DFT results

[r²SCAN] KPb4LaF12 in Cmmm: calculated density = 6.62 g cm⁻³, atomization energy per atom = 4.52 eV/atom
[r²SCAN] trigonal YCu2P2 in P-3m1, No. 164: calculated density = 5.49 g cm⁻³, E_compound − E_competing phases = -7 meV per atom, atomization energy per atom = 4.58 eV/atom, electronic density of states at the Fermi level N(E_F) = 0.47 per eV per atom
[r²SCAN] tetragonal NbSBr in I-4m2, No. 119: calculated density = 4.93 g cm⁻³, E_compound − E_competing phases = 32 meV per atom
[PBEsol] Zr3AlC2 MAX phase in P6_3/mmc, No. 194: calculated density = 5.75 g cm⁻³, electronic density of states at the Fermi level N(E_F) = 0.29 per eV per atom; vs observed: density 5.77 g/cm³ (theoretical density from lattice parameters)
[r2SCAN+rVV10] trigonal MgGeTe2 in P-3m1, No. 164: calculated density = 5.48 g cm⁻³, atomization energy per atom = 3.19 eV/atom
[r²SCAN] ScPdGa4 in Cmcm: calculated density = 6.98 g cm⁻³, E_compound − E_competing phases = 40 meV per atom, atomization energy per atom = 3.77 eV/atom, electronic density of states at the Fermi level N(E_F) = 0.25 per eV per atom
[PBE] hexagonal BaRh in P6_3/mmc, No. 194: calculated density = 6.54 g cm⁻³, E_compound − E_competing phases = -38 meV per atom, atomization energy per atom = 3.97 eV/atom, electronic density of states at the Fermi level N(E_F) = 0.64 per eV per atom
[r2SCAN+rVV10] trigonal La2GeI2 in P-3m1, No. 164: calculated density = 5.33 g cm⁻³, E_compound − E_competing phases = -14 meV per atom, atomization energy per atom = 4.57 eV/atom